Computed values

| Crystal | Symmetry | Case | measured | Theory | Result |
|---|---|---|---|---|---|
| BeAg2SiS4 | I-4, No. 82 | - | - | r²SCAN | lattice parameter along the a axis 5.628 angstrom; c lattice constant 9.650 angstrom; theoretical density 4.140 g/cm3; ⟨d_NN⟩ 2.232 angstrom; average nearest-neighbor distance around Ag (CN = 4) 2.562 angstrom |
| Y2S2Se | Immm, No. 71 | - | - | HSE | lattice parameter along the a axis 4.029 angstrom; lattice parameter b 5.365 angstrom; c lattice constant 12.78 angstrom; theoretical density 3.859 g/cm3; ⟨d_NN⟩ 2.746 angstrom; average nearest-neighbor distance around Se (CN = 4) 2.871 angstrom |
| YNbN2 | P63/mmc, No. 194 | (0001) biaxial strain, ε = +1.5% | - | r²SCAN | lattice parameter along the a axis 3.236 angstrom; c lattice constant 10.98 angstrom; theoretical density 6.995 g/cm3; ⟨d_NN⟩ 2.298 angstrom; minimum first-shell coordination distance d_min of Nb 2.277 angstrom; distance from Nb to its farthest first-shell neighbor 2.277 angstrom |
| Mg3BN3 | P4/mmm, No. 123 | - | Mg3BN3 (hexagonal, Mg3BN3(I), low-pressure phase, P63/mmc): density 2.4 g/cm³ (calculated from lattice parameters) | r²SCAN | lattice parameter along the a axis 3.077 angstrom; c lattice constant 7.845 angstrom; theoretical density 2.811 g/cm3; ⟨d_NN⟩ 1.749 angstrom; minimum first-shell coordination distance d_min of Mg 2.016 angstrom; distance from Mg to its farthest first-shell neighbor 2.248 angstrom |